DFT results

crystal	symmetry	case	method	remark	result
TiNiSi-type SnPtLa	Pnma	r2SCAN structure, axes b < a < c	PBEsol + Boltzmann transport with a constant mean free path	the same calculation in r2SCAN missed its lab check; the mean Hall coefficient's sign depends on the scattering that is assumed; so anisotropic that a polycrystal's value can lie far from the mean	ordinary weak-field Hall coefficient at 295 K (negative if electron-like) (field along a) 3.56 ×10⁻¹⁰ m³/C; ordinary weak-field Hall coefficient at 295 K (negative if electron-like) (field along b) -6.44 ×10⁻¹⁰ m³/C; ordinary weak-field Hall coefficient at 295 K (negative if electron-like) (field along c) 3.01 ×10⁻¹⁰ m³/C; ordinary weak-field Hall coefficient at 295 K (negative if electron-like) (averaged over directions) 0.043 ×10⁻¹⁰ m³/C
reaction Co(iPr-amd)2* → Co(iPr-amd)* + iPr-amd* on Co/Si-terminated CoSi(100)	-	iPr-amd: N,N'-diisopropylacetamidinate	r2SCAN+rVV10//rev-vdW-DF2	this method puts whole depositions too far uphill; the energy of spin polarization is rev-vdW-DF2's; close to its periodic image, so may depend on the cell's size; may be off by tenths of an eV, from the treatment of spin; may be bound too weakly, as this method favours another spin; the slab's lower magnetic state isn't used	reaction energy (each species adsorbed separately) -0.86 eV
rutile GeO$_2$	P4$_2$/mnm	(H$_{\mathrm{i}}$–V$_{\mathrm{Ge}}$) defect complex, charge -3, atom: O with 2 Ge at 1.76 Å, 2.0 Å from the defect	HSE06 ΔSCF on r2SCAN geometries	such values missed their lab check	core-level O 1s binding-energy shift (relative to the perfect crystal) -2.64 eV
fcc Cu(001) / bcc W(001) junction	-	listed from the bottom up, matched at 8:5 surface cells, strained by up to 0.5%, each crystal's close-packed rows turned from the last one's by 18°	PBEsol + Landauer transport	the same calculation in r2SCAN missed its lab check; an idealized interface	specific resistance 1.20 fΩ m²; mean electron reflection probability (incident from the lower Cu) 58.6 %; mean electron reflection probability (incident from the upper W) 52.4 %; Landauer conductance per area 0.4620 ×10¹⁵ S/m²
alpha-quartz SiO$_2$	P3$_2$21	(V$_{\mathrm{O}}$–Hf$_{\mathrm{Si}}$) defect complex, charge 0, atom: Si with 3 O at 1.64 to 1.65 Å, 1.5 Å from the defect	DFT (r2SCAN)	the vacancy's electrons may be shared out unevenly	Bader charge of Si (ground state) 1.99 e; change in the Bader charge of Si (from the perfect crystal) -1.24 e
TaN(100) (cubic, clean, distorted)	-	O atom (in C2H3O; bonded to C, and to Ta of the surface) of reacted acetic acid (split into C2H3O (on Ta) and OH (on Ta)), coverage 0.65 per nm²	r2SCAN on r2SCAN+rVV10 geometries	the thin slab distorts; the surface is metastable, as it has a lower form; other products may be lower	Bader charge of O (ground state) -1.19 e; Bader charge of O (with the core hole, counting its charge) -0.75 e; adsorbate's gain of Bader electrons with the core hole (which overstates the charge transfer) 0.81
H-covered AlN(0001)-2×2 with N adatoms	-	reaction H* + H* → H2(g) (recombinative desorption) at an adatom and the nearest rest atom (N-H and Al-H), 1.00 nm² cell	transition-state theory on rev-vdW-DF2//r2SCAN+rVV10	r2SCAN+rVV10 missed its lab check on barriers	log10 of the rate constant of crossing the barrier in s⁻¹ (1100 °C) 3.4; log10 of the rate constant of crossing the barrier in s⁻¹ (1350 °C) 5.0; log10 of the rate constant of crossing the barrier in s⁻¹ (1600 °C) 6.1
(111)-oriented silicon in which every top surface atom carries one H atom	-	etch step (*Si)GeH2Cl → *SiH + GeHCl(g) (GeHCl leaving), 1.15 nm² cell	r2SCAN+rVV10	its k-points omit Γ, so the gap may be too wide	highest occupied level of the slab (before the step, relative to vacuum) -5.34 eV; lowest unoccupied level of the slab (before the step, relative to vacuum) -3.91 eV; highest occupied level of the slab (after the step, with any gaseous product gone, relative to vacuum) -5.05 eV; lowest unoccupied level of the slab (after the step, with any gaseous product gone, relative to vacuum) -3.62 eV
bare tungsten(110)	-	reaction Hf(OiPr)4 → C12H27HfO4* + H* (by C-H scission; Hf(OiPr)4 = tetraisopropoxohafnium), 1.48 nm² cell, gas at 10 Pa	transition-state theory on r2SCAN+rVV10	this method missed its lab check on sticking probabilities; with estimated vibrations	log10 of the net rate per site in s⁻¹, ignoring competing reactions (150 °C) 4.1; log10 of the net rate per site in s⁻¹, ignoring competing reactions (250 °C) 4.1; log10 of the net rate per site in s⁻¹, ignoring competing reactions (350 °C) 4.0; log10 of the net rate per site in s⁻¹, ignoring competing reactions (450 °C) 4.0
hydroxylated monoclinic ZrO2(-111), with 4.5 bridging OH per nm²	-	MoO2Cl2 adsorbed on a full inhibitor layer of butanal (bound by butanal + H* → C4H9O*; 3.0 per nm²), less one molecule per cell,, 1.33 nm² cell, gas at 10 Pa	transition-state theory on optB88-vdW//r2SCAN+rVV10	not checked against measurements; with estimated vibrations	log10 of the equilibrium fractional coverage by the intact molecule, ignoring reactions (400 °C) -0.1
peroxide center from intrinsic hole trapping (q = +2) in amorphous indium-gallium-zinc oxide with a metal atom ratio of 2:1:3	-	on atoms within a few Å of an O site at the top of the valence band, originally bonded to Zn at 2.00 Å, Zn at 2.00 Å, Zn at 2.05 Å, In at 2.14 Å	hybrid DFT (HSE06)	a learned potential made the glass; not checked against measurements, and a related check on crystals missed; one site in one model	transition level below conduction band (+2/0) 1.41 eV; transition level above valence band (+2/0) 0.83 eV
amorphous In2O3	-	In atom (bonded to 5 O; to 6 O without the defect; 2.71 Å from the defect) at interstitial H (charge -1; as a hydroxyl; nearest metals In at 2.6 Å, In at 2.7 Å, In at 2.8 Å, In at 2.8 Å and In at 3.1 Å)	LAK on r2SCAN geometries	such values missed their lab check, which had only other elements; a learned potential made the glass; it may ionize in a larger cell; metals trap two of the electrons, and in HSE06 such forms are almost never as stable as charge +1; includes a lasting rearrangement of the glass	quadrupole coupling C_Q of ¹¹⁵In 353 MHz